crystal & space group & case & functional & remark & surface energy [J m-2] \\
\hline
tetragonal Zr$_{3}$Fe$_{2}$Ir & P4/mmm & (110)-oriented surface, 4.5 Å film & HISS & doubtful: it includes the strain energy of another functional's geometry & 1.51 \\
rhombohedral RbScTe$_{2}$ & R-3m & (11-20)-oriented surface, 6.4 Å film & PBEsol & - & 0.45 \\
rhombohedral SrMg$_{2}$Ag$_{2}$Sn$_{2}$ & R-3m & (10-10)-oriented surface, 6.8 Å film & SCAN+rVV10 & doubtful: it includes the strain energy of another functional's geometry & 1.11 \\
RuIr8 & I4/mmm & (110) surface, 11.5 Å film & SevenNet-0 (machine-learned potential) & - & 2.71 \\
Pb2CdSeTe2 & Imm2 & (010) surface, 12.4 Å film & HSE06 & doubtful: it includes the strain energy of another functional's geometry & 0.10 \\
AuCoS2 & R-3m & (10-10) surface, 5.7 Å film & PBEsol & - & 1.06 \\
hexagonal ScZnIn & P6$_{3}$mc & (11-20)-oriented surface, 6.7 Å film & PBEsol & - & 1.40 \\
rhombohedral Pt$_{3}$Zn$_{2}$ & R-3m & (10-11)-oriented surface, 7.3 Å film & PBEsol & - & 1.89 \\
monoclinic Mg$_{4}$CuGa & C2/c & (001)-oriented surface, 4.8 Å film & SG4 & doubtful: it includes the strain energy of another functional's geometry & 0.99 \\
Ca2SF2 & P-3m1 & (11-20) surface, 9.7 Å film & SG4 & doubtful: it includes the strain energy of another functional's geometry & 0.72 \\
tetragonal Sr$_{3}$BeN$_{2}$O & P4/mmm & (110)-oriented surface, 7.9 Å film & BEEF-vdW & doubtful: it includes the strain energy of another functional's geometry & 0.58 \\
monoclinic Ni$_{7}$In$_{3}$ & C2/m & (100)-oriented surface, 19.5 Å film & PET-OMat-S (machine-learned potential) & - & 1.26 \\
hexagonal BaCaNi$_{4}$Ge$_{2}$ & P-6m2 & (11-20)-oriented surface, 4.1 Å film & PET-OMat-S (machine-learned potential) & - & 1.01 \\
orthorhombic Mg$_{3}$WN$_{3}$ & Cmcm & (001)-oriented surface, 11.1 Å film & BLYP & doubtful: it includes the strain energy of another functional's geometry & 0.70 \\
rhombohedral Co$_{3}$Zn$_{2}$Ge$_{2}$ & R-3m & (0001)-oriented surface, 6.4 Å film & MACE-MPA-0 (machine-learned potential) & - & 1.38 \\
SrZn2F6 & C2/m & (010) surface, 8.0 Å film & r2SCAN & - & 0.49 \\
hexagonal Ca$_{3}$ZnAl$_{3}$Sn$_{2}$ & P-62m & (10-10)-oriented surface, 6.3 Å film & r2SCAN+SOC & doubtful: it includes the strain energy of another functional's geometry & 0.87 \\
tetragonal La$_{2}$Fe$_{2}$O$_{3}$S$_{2}$ & I4/mmm & (100)-oriented surface, 5.9 Å film & PBEsol & - & 0.98 \\
tetragonal Sc$_{5}$Bi$_{4}$Te & I4/m & (100)-oriented surface, 9.3 Å film & PET-MAD-S 1.6 (machine-learned potential) & - & 0.66 \\
tetragonal Sc$_{5}$PtAu$_{4}$ & P4/mmm & (110)-oriented surface, 7.1 Å film & HSE06 & doubtful: it includes the strain energy of another functional's geometry & 1.25 \\
Y3PdZn2 & P4/mmm & (110) surface, 5.0 Å film & r2SCAN+SOC & - & 1.17 \\
rhombohedral Mg$_{2}$YPd$_{4}$Al & R-3m & (10-10)-oriented surface, 6.5 Å film & rMS-RPBEl & doubtful: it includes the strain energy of another functional's geometry & 1.27 \\
tetragonal Sc$_{4}$CNO$_{2}$ & I4/mmm & (100)-oriented surface, 4.5 Å film & SevenNet-0 (machine-learned potential) & - & 0.92 \\
tetragonal CaIrFeGe$_{2}$ & I-4m2 & (100)-oriented surface, 4.1 Å film & SOGGA & doubtful: it includes the strain energy of another functional's geometry & 1.52 \\